First-principles data

Formula, Case, Method, Remark, Result
gaseous InMeI2⁻, "doublet, anion of: diiodo(methyl)indium", ωB97X-D3(BJ), -, Hirshfeld charge of the indium atom 0.13 e; Hirshfeld charge of the methyl ligand -0.28 e; Hirshfeld charge per I atom -0.43 e; unpaired spin population on indium from Hirshfeld analysis 0.64; Hirshfeld spin population ρs(CH₃) 0.15; Hirshfeld Nα − Nβ for each I atom 0.10
V_O in a-InGaZnO4 (cooling rate 270 K/ps), "32 sampled sites that can trap electrons, Fermi level at the conduction band minimum", DD-PBE0, a learned potential made the glass; not checked against measurements, share of sites most stable in charge state 0 75 %; share of sites most stable in charge state +2 25 %
the reaction MoO2(NH2)Cl* + H* → MoO2(NH2)* + HCl* on Mo/N-terminated β-Mo2N(001), -, harmonic transition-state theory on RPBE//rev-vdW-DF2, "probably too high; only an estimate, as no saddle converged", "log10(kf/s⁻¹) at 200 °C, per site at unit coverages -9.4; log10(kf/s⁻¹) at 300 °C, per site at unit coverages -5.1; log10(kf/s⁻¹) at 400 °C, per site at unit coverages -2.1; log10(k_rev/s⁻¹) at 300 °C, per site at unit coverages 13.0"
HfF4(100), "reaction Hf(C2H5)* + F* + C2H6(g) → Hf(C2H5)2* + HF(g) at a top Hf atom (originally bonded to 6 F), 1.52 nm² cell", rev-vdW-DF2//r2SCAN+rVV10, not checked against measurements, reaction energy of the ligand's uptake 2.77 eV